Computed values

At the DFT-PBEsol level, NbNi2Rh3Al2 [P3m1] shows a density of states within about 0.2 eV of the Fermi level of 0.733 states/eV per atom.

At the DFT-r2SCAN level, SbCuTe2 [#11] shows a volume of 30.2 Å³/atom.

At the DFT-PBEsol level, the nickel indium tin antimonide Ni4In3Sn2Sb [#156] shows a volume of 18.3 Å³/atom.

At the mBEEF level, Y2AuMg intermetallic [#225] ((111) biaxial strain, ε = +1%) shows a density of states within about 0.2 eV of the Fermi level of 0.715 states/eV per atom, a mean Fermi velocity of 4.040 10⁵ m/s, an energy relative to the unstrained cell of 1.812 meV/atom and a mean in-plane stress, positive in tension of 1.211 GPa.

According to LAK, a sheet of ScSb3Se4Te2 (remark: doubtful) has an ionization energy of 5.79 eV.

At the rVV10 level, the titanium arsenide TiAs4 [#65] shows a volume of 21.0 Å³/atom.

According to CHGNet 0.3.0 (machine-learned potential), the barium cobalt nickel oxide BaCoNi3O8 [#166] has a shear modulus (Hill average) of 20.19 GPa, a Young's modulus (Hill average) of 55.32 GPa, an elastic constant C11 of 138.5 GPa, an elastic constant C12 of 69.68 GPa, an elastic constant C13 of 38.26 GPa and an elastic constant C33 of 93.58 GPa.

Measurements on unstrained FeCo2Ga (Fm-3m) find a saturation moment per atom of 1.29 μB. According to DFT-PBEsol, FeCo2Ga [Fm-3m] (-0.8% biaxial strain in the (001) plane) has a net moment of 1.24 μB/atom.

According to HSE06+D3, the iron gallium iodide FeGaI6 [#8] (at 2 gigapascals) has a volume of 37.8 Å³/atom.

At the SCAN+rVV10 level, the manganese iridium oxide Mn2IrO4 [#10] shows a net moment of 1.29 μB/atom.

At the PET-MAD-S 1.6 (machine-learned potential) level, Cs2TiF2Br2Cl2 [#69] shows a lowest optical phonon at the zone centre (negative if imaginary) of -29.20 cm⁻¹.

At the r2SCAN+rVV10 level, CO2-III [Cmce] (at 6 GPa) shows a hole mass (harmonic mean over directions) of 1.973 m_e.